Within AM05, Ti4SiC2S (space group P-6m2) is found to have a formation energy of -1.11 eV atom⁻¹.